1. Si on Mo's site in a stack of monoclinic HfO2(010) between Mo(110) electrodes, in the electrode's outer plane at interface 1, at a site bonded to 10 Mo + 1 O, 9.4×10¹³ per cm²: HSE06 (remark: one site in one model) Bader charge of the Si atom -0.52 e
2. Zn₃MgSe₄ in No. 215, silicon substituting for magnesium, ordered phase of the alloy: r2SCAN (remark: this charge state isn't settled) Bader charge of the Si atom (defect charge +2) 2.08 e, Bader charge of the Si atom (defect charge 0) 0.86 e
3. Zn₄SeS₃ in No. 215, silicon substituting for sulfur, ordered phase of the alloy: r2SCAN (remark: this charge state isn't settled) Bader charge of the Si atom (defect charge +1) -0.07 e